First-principles data

Q: What does HSE06 on r2SCAN+rVV10 geometries give for wurtzite GaN with Sc on 50% of the cation sites ((0001) film at -3% biaxial strain, one quasi-random Ga24Sc24N48 cell) (remark: this method missed its lab check)?
A: The calculated band-gap energy (counting any defect levels) is 4.2 eV.

Q: What does rev-vdW-DF2 give for the loss of one Br atom from adsorbed SiBr3 to the W(110) surface, leaving SiBr2* and Br* (remark: this method missed its lab check; a reactant or product has no intact minimum; further bonds break past the saddle)?
A: The activation energy from the adsorbed reactant is 0.01 eV.